Computed values

Within a mean-field microkinetic model on r2SCAN+rVV10//rev-vdW-DF2 (worse than guessing on published processes), Ir growth on Ir(100) by thermal ALD with sequential exposures to Ir(hexafluoroacetylacetonate)(CO)2 and CH3OH (doses: 10 Pa for 2 s then 100 Pa for 10 s, with 5 s purges, hfac: hexafluoroacetylacetonate) (remark: this model missed its lab check; the model has no sink for the precursor's carbon, so any that stays limits growth; no growth of Ir, with solid C favoured; that may be false, as this functional puts deposition too far uphill) is found to have a net Ir GPC at 100 °C of 0.00 atoms/nm², a net Ir GPC at 200 °C of 0.00 atoms/nm², a net Ir GPC at 300 °C of 0.00 atoms/nm² and a net Ir GPC at 400 °C of 0.00 atoms/nm².